Simulation summary

## LaCr2Si2C (P4/mmm), (1 0 1)-oriented surface, terminated by a half-occupied layer of CrC, with Si beneath
r2SCAN results
work function: 4.29 eV

## BiRhGeO6 (P-31c), (10-10) surface, ending in Ge (out of RhGe) over half a plane of O, half a plane of O, Rh (out of RhGe) and Bi2O4
r2SCAN results
work function: 6.54 eV

## AlTi3N4 (Pm-3m), (1 0 0)-oriented surface, AlTiN2-terminated, with Ti2N2 beneath
r2SCAN results
work function: 2.72 eV

## CaCrOTe2 (C2/m), (0 0 1)-oriented surface, Te-terminated, with Ca beneath
r2SCAN results
work function: 4.85 eV

## β-brass (CuZn), (1 0 0)-oriented surface, Cu-terminated, with Zn beneath
r2SCAN results
work function: 4.35 eV

## C15 EuAl2, (1 1 0)-oriented surface, Al-terminated, with EuAl beneath
r2SCAN results
work function: 4.22 eV

## GdRh3B2 (P6/mmm), (10-10)-oriented surface, B-terminated, with 2 Rh beneath
r2SCAN results
work function: 5.21 eV

## TiTaGaC (P6_3mc), (10-10)-oriented surface, terminated by Ga (out of TiTaGa), with TiTa (out of TiTaGa) and 2 C beneath
r2SCAN results
work function: 4.11 eV

## Cu4Si (I4/m), (1 1 0)-oriented surface, terminated by a half-occupied layer of Si, with Cu beneath
r2SCAN results
work function: 4.80 eV

## Ni3In (Pm-3m), (1 0 0)-oriented surface, terminated by 2 Ni, with NiIn beneath
r2SCAN results
work function: 4.66 eV

## Ti5Si3C (P6_3/mcm), (10-11)-oriented surface, terminated by a half-occupied layer of Ti2C, with TiSi beneath
r2SCAN results
work function: 3.67 eV

## Gd3CoNi (C2/m), (2 0 -1)-oriented surface, Gd-terminated, with Gd and Co beneath
r2SCAN results
work function: 2.64 eV

## Hf6InN (R-3), (11-20)-oriented surface, Hf-terminated, with Hf and Hf beneath
r2SCAN results
work function: 3.68 eV

## CaNiPt (Imma), (0 1 1)-oriented surface, Pt-terminated, with Ca beneath
r2SCAN results
work function: 3.52 eV

## ScTaRu2 (P4/mmm), (0 0 1)-oriented surface, Ru-terminated, with Ta beneath
r2SCAN results
work function: 3.82 eV

## TmPt2Si2 (I4/mmm), (0 0 1)-oriented surface, Tm-terminated, with Si beneath
r2SCAN results
work function: 2.78 eV

## ErPdSn (P-62m), (0001)-oriented surface, Er3Pd-terminated, with Pd2Sn3 beneath
r2SCAN results
work function: 3.21 eV

## LaPtAl (Pnma), (0 0 1)-oriented surface, Al-terminated, with Pt beneath
r2SCAN results
work function: 3.77 eV

## Ca3Ni4Ga4 (I-43m), (211) surface, ending in NiGa (out of CaNiGa) over 2 Ni
r2SCAN results
work function: 3.85 eV

## MoAl5 (R-3c), (0001) surface, ending in 3 Al over MoAl2
r2SCAN results
work function: 4.30 eV

## Sc8RhPd2 (C2/m), (1 0 0)-oriented surface, Sc-terminated, with Pd, Sc and Sc beneath
r2SCAN results
work function: 3.50 eV

## SrMnRhGe2 (I-4m2), (0 0 1)-oriented surface, terminated by a half-occupied layer of Sr, with Ge beneath
r2SCAN results
work function: 2.19 eV

## GaIrS (Pmn2_1), (0 1 1)-oriented surface, terminated by a half-occupied layer of S, with Ga beneath
r2SCAN results
work function: 4.41 eV

## VAl10 (Fd-3m), (1 1 0)-oriented surface, VAl5-terminated, with 5 Al beneath
r2SCAN results
work function: 4.43 eV